First-principles data

Formula	Case	Functional	Remark	Log10 of the desorption rate constant in s⁻¹ (200 °C)	Log10 of the desorption rate constant in s⁻¹ (300 °C)	Log10 of the desorption rate constant in s⁻¹ (400 °C)
CH3C(CH2)CH3 adsorbed on Ir(111)	-	detailed balance with unit sticking on optB88-vdW//rev-vdW-DF2	the same calculation in rev-vdW-DF2 missed its lab check on binding energies	4.6	6.8	8.4
HCHO on Mo(111)	-	detailed balance with unit sticking on r2SCAN+rVV10//rev-vdW-DF2	the same calculation in rev-vdW-DF2 missed its lab check on binding energies	-8.5	-4.1	-1.0
HCN adsorbed on the Mo/N-terminated (001) surface of β-Mo<sub>2</sub>N	-	detailed balance with unit sticking on RPBE//rev-vdW-DF2	the same calculation in rev-vdW-DF2 missed its lab check on binding energies	1.0	3.7	5.6
CH<sub>3</sub>NCCH<sub>2</sub> surface species on a RuAl(100) slab with aluminum termination	-	detailed balance with unit sticking on RPBE//rev-vdW-DF2	the same calculation in rev-vdW-DF2 missed its lab check on binding energies	2.4	5.2	7.2
CpH adsorbed on Al-terminated Al3Ta(110)	-	detailed balance with unit sticking on r2SCAN+rVV10//rev-vdW-DF2	the same calculation in rev-vdW-DF2 missed its lab check on binding energies	8.5	10.0	11.0
adsorbed CH<sub>3</sub>CH(CH<sub>3</sub>)NH<sub>2</sub> on Ni–Si-terminated NiSi(010) (lattice constants ordered b < a < c)	-	detailed balance with unit sticking on rev-vdW-DF2	this method missed its lab check on binding energies	1.6	4.3	6.1
HCl adsorbed on the Al/Sc-terminated Al<sub>3</sub>Sc(111) surface	-	detailed balance with unit sticking on r2SCAN+rVV10//rev-vdW-DF2	the same calculation in rev-vdW-DF2 missed its lab check on binding energies; some starts fell apart, so it may be short-lived	9.7	10.3	10.7
SiI<sub>3</sub>OH adsorbed on the Si-terminated (10-11) surface of hexagonal MoSi<sub>2</sub>	-	detailed balance with unit sticking on rev-vdW-DF2	this method missed its lab check on binding energies	10.0	11.4	12.3
adsorbed F atom on γ-TiAl(110) with Al termination	-	detailed balance with unit sticking on rev-vdW-DF2	this method missed its lab check on binding energies	-42.0	-32.2	-25.2
CH3CHCHC(CH3)O adsorbed on Al/Ni-terminated NiAl(110)	-	detailed balance with unit sticking on optB88-vdW//rev-vdW-DF2	the same calculation in rev-vdW-DF2 missed its lab check on binding energies	5.6	8.0	9.6
Al(Me-amd)(CH3)2 adsorbed on Cu(111)	Me-amd: N,N'-dimethylacetamidinate	detailed balance with unit sticking on rev-vdW-DF2	this method missed its lab check on binding energies	11.0	12.6	13.7
Ru(Me-amd)2(CO)2 adsorbed on Ru(10-15)	Me-amd: N,N'-dimethylacetamidinate	detailed balance with unit sticking on rev-vdW-DF2	this method missed its lab check on binding energies; some starts fell apart, so it may be short-lived	-35.1	-24.6	-17.2
SiBr<sub>3</sub>I on Si-terminated TiSi(210) (b < c < a setting)	-	detailed balance with unit sticking on r2SCAN+rVV10//rev-vdW-DF2	the same calculation in rev-vdW-DF2 missed its lab check on binding energies; some starts fell apart, so it may be short-lived	7.9	9.4	10.4
H<sub>2</sub>O surface species on a NiSi<sub>2</sub>(111) slab with silicon termination	-	detailed balance with unit sticking on rev-vdW-DF2	this method missed its lab check on binding energies	12.7	13.0	13.2
Hacac adsorbed on Al/Co-terminated CoAl(110)	Hacac: acetylacetone (enol)	detailed balance with unit sticking on optB88-vdW//rev-vdW-DF2	the same calculation in rev-vdW-DF2 missed its lab check on binding energies	4.3	7.0	8.8
TiF3 adsorbed on Al-terminated Al3Ti(110)	-	detailed balance with unit sticking on RPBE//rev-vdW-DF2	the same calculation in rev-vdW-DF2 missed its lab check on binding energies	2.3	5.0	6.9
CH3 adsorbed on Si-terminated HfSi(210) (axes b < c < a)	-	detailed balance with unit sticking on RPBE//rev-vdW-DF2	the same calculation in rev-vdW-DF2 missed its lab check on binding energies	3.6	5.9	7.5
SiBr<sub>3</sub>N(CH<sub>3</sub>)<sub>2</sub>/C54-TiSi<sub>2</sub>(111) (Si-terminated)	-	detailed balance with unit sticking on rev-vdW-DF2	this method missed its lab check on binding energies	11.2	12.4	13.2
HCN adsorbed on Ni(111)	-	detailed balance with unit sticking on RPBE//rev-vdW-DF2	the same calculation in rev-vdW-DF2 missed its lab check on binding energies	8.3	9.8	10.8
SiO on CsCl-type RuSi(110) terminated by both Ru and Si	-	detailed balance with unit sticking on RPBE//rev-vdW-DF2	the same calculation in rev-vdW-DF2 missed its lab check on binding energies; a pose that displaces a surface atom is lower	-0.8	2.0	4.0
SiCl<sub>2</sub>I<sub>2</sub>/IrSi(011), Si-terminated, axes b < a < c	-	detailed balance with unit sticking on rev-vdW-DF2	this method missed its lab check on binding energies	8.8	10.1	11.0
Al(Me-amd)(CH3)2 adsorbed on Rh(111)	Me-amd: N,N'-dimethylacetamidinate	detailed balance with unit sticking on r2SCAN+rVV10//rev-vdW-DF2	the same calculation in rev-vdW-DF2 missed its lab check on binding energies; some starts fell apart, so it may be short-lived; the slab's lower magnetic state isn't used	-10.1	-4.6	-0.8
HI adsorbed on Co/Si-terminated CoSi(100)	-	detailed balance with unit sticking on optB88-vdW//rev-vdW-DF2	the same calculation in rev-vdW-DF2 missed its lab check on binding energies	7.2	8.4	9.3
NO/ScSi(010) (Sc/Si-terminated, axis convention c < a < b)	-	detailed balance with unit sticking on RPBE//rev-vdW-DF2	the same calculation in rev-vdW-DF2 missed its lab check on binding energies	-11.4	-6.6	-3.2
TaBr<sub>3</sub> on N-terminated ε-TaN(10-11)	-	detailed balance with unit sticking on r2SCAN+rVV10//rev-vdW-DF2	the same calculation in rev-vdW-DF2 missed its lab check on binding energies	-45.6	-34.3	-26.4
RhCl(PF3)2/RhAl(110) with mixed Al/Rh termination	-	detailed balance with unit sticking on r2SCAN+rVV10//rev-vdW-DF2	the same calculation in rev-vdW-DF2 missed its lab check on binding energies; some starts fell apart, so it may be short-lived	-17.2	-11.2	-7.0
CH<sub>3</sub>Cl adsorbed on the Co/Si-terminated CoSi<sub>2</sub>(110) surface	-	detailed balance with unit sticking on r2SCAN+rVV10//rev-vdW-DF2	the same calculation in rev-vdW-DF2 missed its lab check on binding energies	9.2	10.1	10.8
SiI2 adsorbed on Si-terminated MnP-type RhSi(011) (axes b < a < c)	-	detailed balance with unit sticking on RPBE//rev-vdW-DF2	the same calculation in rev-vdW-DF2 missed its lab check on binding energies; some starts fell apart, so it may be short-lived	-2.5	0.9	3.3
NbI<sub>5</sub> surface species on a NbSi<sub>2</sub>(10-12) slab with silicon termination	-	detailed balance with unit sticking on r2SCAN+rVV10//rev-vdW-DF2	the same calculation in rev-vdW-DF2 missed its lab check on binding energies; some starts fell apart, so it may be short-lived	-19.5	-13.0	-8.4
Al(C2H5)3 adsorbed on Al-terminated θ-CuAl2(001)	-	detailed balance with unit sticking on r2SCAN+rVV10//rev-vdW-DF2	the same calculation in rev-vdW-DF2 missed its lab check on binding energies	4.3	6.7	8.3
PtF<sub>4</sub>/PtSi(011), Si-terminated, axes b < a < c	-	detailed balance with unit sticking on optB88-vdW//rev-vdW-DF2	the same calculation in rev-vdW-DF2 missed its lab check on binding energies	-42.6	-32.3	-25.0
SiCl<sub>3</sub>I adsorbed at the Ni-terminated (100) face of δ-Ni<sub>2</sub>Si, with axes b < a < c	-	detailed balance with unit sticking on r2SCAN+rVV10//rev-vdW-DF2	the same calculation in rev-vdW-DF2 missed its lab check on binding energies	1.7	4.3	6.1